First-principles data

| compound | symmetry | functional | formation energy per atom [eV atom⁻¹] |
|---|---|---|---|
| V$_4$C$_3$Te | P6$_3$/mmc, #194 | DFT (r2SCAN) | -0.36 |
| KCuSc2Se4 | Cmcm | DFT (r2SCAN) | -1.58 |
| Y16HfN19 | P4mm | DFT (r2SCAN) | -1.82 |
| Th$_2$MnN$_3$ | Immm, #71 | DFT (r2SCAN) | -1.56 |
| Sr5GaO2 | Cmmm | DFT (r2SCAN) | -1.54 |
| In2SiSe3 | P-1 | r²SCAN+rVV10 | -0.43 |
| CsCuHfSe2S | Cmcm | hybrid DFT (HSE06) | -1.34 |
| SiPSe | C2, #5 | r²SCAN+rVV10 | -0.31 |
| Fr$_3$SbTe$_3$ | R3m, #160 | r²SCAN+D4 | -0.90 |
| Ga$_2$CoFe$_4$ | R$\bar{3}$m, #166 | DFT (r2SCAN) | -0.10 |
| BiNaSiO$_5$ | Pna2$_1$, #33 | DFT (r2SCAN) | -1.89 |
| MgBa$_2$O$_3$ | Immm, #71 | DFT (r2SCAN) | -2.65 |